Calculated properties

r²SCAN gives LaRhIrSnP in #129 a field gradient Vzz (Ir) of 2.45 ×10²¹ V/m², a field gradient's asymmetry (Ir) of 0.00, a quadrupole coupling size (Ir) of 48.4 MHz and a highest NQR line (Ir) of 24.2 MHz.
r²SCAN gives Sr3Ir2Sn2 in Pbcm a field gradient Vzz (Ir) of 26.2 ×10²¹ V/m², a field gradient's asymmetry (Ir) of 0.98, a quadrupole coupling size (Ir) of 517 MHz and a highest NQR line (Ir) of 297 MHz.
r²SCAN gives La6CoIr2Pt in R3 a field gradient Vzz (Pt) of -12.9 ×10²¹ V/m² and a field gradient's asymmetry (Pt) of 0.00.
r²SCAN predicts that Zr3IrAl3 in #63 has a field gradient Vzz (Ir) of 20.9 ×10²¹ V/m², a field gradient's asymmetry (Ir) of 0.87, a quadrupole coupling size (Ir) of 413 MHz and a highest NQR line (Ir) of 231 MHz.
r2SCAN+U+rVV10 gives Tl2HgMnCl6 in #12 a field gradient Vzz (Hg) of -12.2 ×10²¹ V/m², a field gradient's asymmetry (Hg) of 0.42, a quadrupole coupling size (Hg) of 114 MHz and a highest NQR line (Hg) of 58.6 MHz.
r²SCAN predicts that Pd7Pt2In3 in #69 has a field gradient Vzz (Pt) of -7.50 ×10²¹ V/m² and a field gradient's asymmetry (Pt) of 0.13.
r²SCAN gives NaHgBF4 in #12 a field gradient Vzz (Hg) of -13.0 ×10²¹ V/m² and a field gradient's asymmetry (Hg) of 0.14.
r²SCAN predicts that Ta2RhAu in #123 has a field gradient Vzz (Ta) of 3.71 ×10²¹ V/m², a field gradient's asymmetry (Ta) of 0.00, a quadrupole coupling size (Ta) of 285 MHz, a highest NQR line (Ta) of 61.0 MHz, a field gradient Vzz (Au) of -24.2 ×10²¹ V/m² and a field gradient's asymmetry (Au) of 0.00.
r²SCAN predicts that CsIrWO6 in #74 has a field gradient Vzz (Ir) of -32.0 ×10²¹ V/m² and a field gradient's asymmetry (Ir) of 0.47.
r2SCAN+rVV10 predicts that Tl2AuSbBr6 in P1 has a field gradient Vzz (Au) of -34.1 ×10²¹ V/m², a field gradient's asymmetry (Au) of 0.21, a quadrupole coupling size (Au) of 450 MHz and a highest NQR line (Au) of 227 MHz.
r²SCAN predicts that Y3PdPt2Sn3 in #189 has a field gradient Vzz (Pt) of 27.0 ×10²¹ V/m² and a field gradient's asymmetry (Pt) of 0.00.
r²SCAN gives Ti2NbAuN in P4/mmm a field gradient Vzz (Au) of 7.63 ×10²¹ V/m², a field gradient's asymmetry (Au) of 0.00, a quadrupole coupling size (Au) of 101 MHz and a highest NQR line (Au) of 50.4 MHz.